WC run on CuPt-ordered In0.5Ga0.5P finished: lowest optical phonon frequency at Γ (imaginary shown as negative) = 60.66 cm⁻¹